First-principles data

The reaction [C4H10O3Si]H* + Ru(EtCp)2 → [C4H10O3Si]Ru(EtCp)* + EtCpH (Ru(EtCp)2 = bis(ethylcyclopentadienyl)ruthenium) at a full inhibitor layer of butyltrihydroxysilane (bound by Si(nBu)(OH)3 → SiC4H11O3* + H*; 2.8 per nm²), less one molecule per cell, on methylated amorphous SiO2 (a model of SiOCH), with 2.8 Si-CH3 and 1.4 OH per nm² (1.45 nm² cell) was studied in r2SCAN+rVV10 (remark: not checked against measurements; one patch of a glass that a learned potential made; the separated products may be too high; the slab may have a lower form), where its reaction energy (from the separated reactants to the separated products) equals 1.68 eV. The reaction O-H* + Ru(PhEt)(Et-chd) → O-Ru(Et-chd)(PhEt·H)* (Ru(PhEt)(Et-chd) = (1-ethyl-1,4-cyclohexadiene)(ethylbenzene)ruthenium) on β-Si3N4(0001) surface terminated with 6.0 OH nm⁻² and 6.0 NH nm⁻² (lateral cell area: 1.50 nm²) was studied in ωB97M-V//r2SCAN+rVV10 (remark: r2SCAN+rVV10 missed its lab check on barriers; a lower path may exist; the slab has a lower form), where its activation barrier (from the adsorbed state) equals 1.66 eV and its transition-state energy (relative to the separated reactants) equals 0.64 eV. RuH(PF3)2(a) → Ru(PF3)2(a) + H(a) on the Al-terminated (100) face of RuAl was studied in harmonic transition-state theory on optB88-vdW//rev-vdW-DF2 (remark: the same calculation in rev-vdW-DF2 missed its lab check on barriers), where its log10 of the forward rate constant in s⁻¹ (200 °C) equals 3.9, its log10 of the forward rate constant in s⁻¹ (300 °C) equals 5.6, its log10 of the forward rate constant in s⁻¹ (400 °C) equals 6.7 and its log10 of the backward rate constant in s⁻¹ (300 °C, per site at unit coverages) equals 7.5. the reaction MoClBr4(g) + e⁻ → MoClBr3⁺(g) + Br(g) + 2e⁻ was studied in CCSD(T)//ωB97X-D3(BJ) (remark: not checked against measurements; some of this molecule's thresholds have a large triples correction), where its thermochemical threshold energy at 0 K equals 9.73 eV. Within rev-vdW-DF2, the O2 adsorbate on Cu(111) is found to have a zero-point energy change on adsorption of 0.03 eV, a net Bader charge on the adsorbate of -1.06 e, a work function change on adsorption (one adsorbate per 0.9 nm²) of 0.40 eV and a highest harmonic wavenumber of the adsorbate of 617 cm-1. the gas-phase dissociation Rh(thd)(CO)⁺ → Rh(thd) + CO⁺ (thd: 2,2,6,6-tetramethyl-3,5-heptanedionato) was studied in ωB97M-V//ωB97X-D3(BJ) (remark: not checked against measurements; a ground state's spin is unsure; spin-contaminated), where its dissociation energy at 0 K equals 8.93 eV. Within DFT-PBEsol, orthorhombic Sn5Sr3 (space group No. 63) (r2SCAN-relaxed structure, b < a < c) is found to have a mean Fermi velocity of 4.74 ×10⁵ m/s. Within scalar-relativistic CCSD(T), the isolated neutral H–Ru diatomic system (state: lowest found, energy reference: free atoms) (remark: not checked against measurements) is found to have an interaction energy (0.05 Å apart) of 8339.8 eV, an interaction energy (0.07 Å apart) of 5216.2 eV, an interaction energy (0.1 Å apart) of 3046.9 eV, an interaction energy (0.125 Å apart) of 2109.6 eV, an interaction energy (0.15 Å apart) of 1530.1 eV and an interaction energy (0.2 Å apart) of 894.9 eV. Within DFT-r2SCAN, an O atom (bonded to 2 In and 1 Ga; to 2 In, 1 Ga and 1 Zn without the defect; 2.71 Å from the defect) at an O vacancy (charge 0; the missing O was bonded to 3 In and 1 Zn; nearest metals In at 1.4 Å, In at 2.0 Å, In at 2.7 Å, Zn at 2.7 Å and Ga at 3.1 Å) in amorphous InGaZnO4 quenched at 3 K/ps (remark: not checked against measurements; a learned potential made the glass; it may ionize in a larger cell; with the core hole its sign may differ) is found to have an initial-state O 1s binding-energy shift (relative to its element's mean in the defect-free film) of -0.29 eV and an initial-state O 1s binding-energy shift (relative to the same atom without the defect) of 0.04 eV. The reaction [C4H12NSi]* + Mo(CO)6 → [C4H12NSi]Mo(CO)5* + CO at a full inhibitor layer of bis(dimethylamino)dimethylsilane (bound by SiMe2(NMe2)2 + H* → SiC4H12N* + C2H7N; 1.8 per nm²) on amorphous Al2O3 with 7.2 OH per nm² (1.11 nm² cell) was studied in rev-vdW-DF2//r2SCAN+rVV10 (remark: not checked against measurements; an unconfirmed saddle; one patch of a glass that a learned potential made; the slab has a lower form), where its transition-state energy (relative to the separated reactants) equals 1.41 eV and its activation barrier (from the adsorbed state) equals 1.84 eV. Within PBE0-D3(BJ)//ωB97X-D3(BJ), dissociative electron capture by MoF(NH2) in the gas phase giving MoF + NH2⁻ (remark: not checked against measurements) is found to have a thermochemical threshold energy at 0 K of 2.89 eV. an O vacancy near the interface of a-Al2O3 on In2O3(001) in the bixbyite (Ia-3) structure (1.1 Å into the amorphous Al2O3 from interface 2, total charge +1, reaction: H in the O vacancy → the vacancy + H on a nearby anion) was studied in HISS + transition-state theory with a kT/h prefactor (remark: one path at one site in one model; an end point may not be fully relaxed; more than one step, with one saddle converged; the products have a lower arrangement; not checked against measurements), where its log10 of the zero-point-corrected reverse rate per second (at 125 °C) equals 1.1 and its log10 of the zero-point-corrected reverse rate per second (at 400 °C) equals 6.1. a 4-atom Sn cluster on bare MgO(100) (unreacted with the surface) was studied in rev-vdW-DF2 (remark: the same calculation in r2SCAN+rVV10 missed its lab check; the flat form isn't level), where its energy of the heaped or upright form less the flat-lying form equals 1.55 eV. Interstitial hydrogen diffusion in zincblende TeZn (path: the lowest for long-range travel, charge -1) was studied in DFT-PBEsol (remark: not checked against measurements), where its migration barrier equals 0.85 eV. Within ωB97M-V//ωB97X-D3(BJ), gaseous MoHF (name: fluorohydridomolybdenum) (remark: not checked against measurements) is found to have a vertical ionization energy of 8.53 eV, an adiabatic ionization energy of 8.45 eV, a vertical electron affinity of 0.70 eV, an adiabatic electron affinity of 1.21 eV and an anion vertical detachment energy of 2.02 eV. Within DFT-r2SCAN, Al0.67Sc0.33N (wurtzite), La content 4.17% of cation sites (σ = 0, single SQS configuration, Al30Sc16La2N48) (remark: the same calculation in r2SCAN+rVV10 missed its lab check) is found to have an optical permittivity perpendicular to c of 5.19 and an optical permittivity along c of 5.36.